First-principles data

With r2SCAN, we obtain for KAlSeTe [I212121] (ε_[010] = +2.4%, uniaxial) (remark: without LO-TO splitting) a highest phonon wavenumber at q = 0 (without LO–TO splitting) of 374 1/cm.
With PBEsol+SOC, we obtain for LaYHgZn [F-43m] an E_form of -0.45 eV per atom.
With PET-MAD-S 1.6+D3(BJ) (machine-learned potential), we obtain for Sc4In2AlN7 [R3m] a cell volume per atom of 11.1 Å³ per atom.
Calculations on Ag2ZnSnS4 [I-42m] (+1% biaxial strain in the (001) plane) with WC (remark: doubtful: the gap is so narrow that the bands may be crossed or inverted) yield a calculated band gap of 0.13 eV.
With SevenNet-0 (machine-learned potential), we obtain for Cu2Al2Se3S [C2] an E_form of -0.69 eV per atom.
Calculations on Mn3HgS2Te2 [P3m1] with HSE06 (remark: not the ground state) yield an E_form of -0.73 eV per atom.
With PBEsol, we obtain for Ca3AuSn2 [P4/mmm] an E_form of -0.71 eV per atom.
With LDA, we obtain for Y6Zn2AlIn3 [I4mm] (remark: doubtful: it includes the strain energy of another functional's geometry) an E_form of -0.48 eV per atom.
Calculations on Ag2LuGaSe4 [I-4] with PBEsol yield a cell volume per atom of 26.2 Å³ per atom.
With N12, we obtain for Ti2TaAl3 [Cmmm] an average DOS within approximately ±0.2 eV of the Fermi level of 0.675 states/eV per atom.
With r2SCAN, we obtain for CrNiP [P-62m] (remark: without LO-TO splitting) a highest phonon wavenumber at q = 0 (without LO–TO splitting) of 380 1/cm.
Calculations on Mn5Fe3 [R32] with r2SCAN (remark: doubtful: the cells may be in different spin or electronic states, so their differences needn't come from the stated change) yield an E_form of 0.09 eV per atom.
With SevenNet-l3i5 (machine-learned potential), we obtain for BaGe2O3 [Imma] a cell volume per atom of 19.5 Å³ per atom.
Calculations on sodium cyanide [Pnma] with PBEsol yield a cell volume per atom of 26.4 Å³ per atom.
Calculations on ZrSn2GeO8 [I-4] with MACE-MPA-0 (machine-learned potential) yield a cell volume per atom of 11.3 Å³ per atom.
Calculations on Cs3Cd2Cl7 [I4/mmm] with PBEsol (remark: doubtful) yield a directionally averaged hole effective mass (harmonic mean) of 0.994 m₀.